DFT results

Formula & Space group & System & Theory & Result \\
\hline
PtB & P-3m1 & (11-20) surface, 7.7 Å film & r2SCAN & surface energy γ 1.90 J m-2 \\
NbWS3Se & P1 & - & PBEsol+DMFT & largest local d moment surviving at long times in the paramagnet 0.134 μ_B; max. instantaneous d moment 1.685 μ_B; QP mass enhancement 1.055 \\
TaSn3S8 & C2/m & - & rVV10 & near-Fermi-level density of states (DOS, window half-width ≈ 0.4 eV) 0.210 states/eV per atom \\
NiPt3Ge2 (nickel platinum germanide) & Pmc21, no. 26 & - & LDA & near-Fermi-level density of states (DOS, window half-width ≈ 0.4 eV) 0.365 states/eV per atom \\
barium zincate & Cmcm, no. 63 & neutral Vac_O defect (site 2 of 2), 32-atom supercell, referenced to the pure elements & MACE-MPA-0 (machine-learned potential) & defect formation energy 4.49 eV \\
Rb2PdH2 (rubidium palladium hydride) & I4/mmm, no. 139 & (110) slab, d_slab = 9.0 Å & LDA & electron affinity χ 2.29 eV \\
intermetallic Au3Zn8 & C2/m, no. 12 & - & r2SCAN & calculated energy band gap 0.00 eV \\
LaScC & Pmmn & (010) surface, 9.2 Å film & PBEsol & work function Φ 2.75 eV \\